Simulation summary

4H-metallic silver(10-11) surface in #194, 11.4 Å film by DFT-HSE06 => work function 4.22 eV [measured: Ag (Fm-3m): work function = 4.52 eV]
Hf3S3Se2Te, sheet by DFT (LDA) => ionization potential 5.67 eV
Mo2N3 in #8 by MACE-MPA-0 (machine-learned potential) => lowest optical phonon at the zone centre (negative if imaginary) 112.5 cm⁻¹
CsMgTlTe2 in #12 by DFT-PBEsol => bulk modulus 14 GPa
Ti2InN in #194, Fe dopant on a Ti site, 1 in 16 by BEEF-vdW (remark: doubtful: it includes the strain energy of another functional's geometry) => substitution energy 2.33 eV
KBaMo6Te6 in #174 by r²SCAN+SOC => formation energy -0.66 eV per atom
CoBr2 (cobaltous bromide) in #164, 2D form, 4 layers by r²SCAN+rVV10 => largest spin moment on one atom 2.606 μB
CsRbNiCl5 in #44 by DFT-PBEsol => bulk modulus 13 GPa
ordered MoVSe3.5Te0.5 in #8, Sc dopant on a vanadium site (next to 4 Se and 2 Te), 1 in 4 by rVV10 => substitution energy -0.72 eV
V4NiPd2 in #65 by r²SCAN+rVV10 => formation energy -0.06 eV per atom
RbMgBO3 in P213 by DFT-r2SCAN => lattice constant a 6.930 Å
InSnSb in #216 by WC (remark: doubtful) => density of states within about 0.4 eV of the Fermi level 0.340 states/eV per atom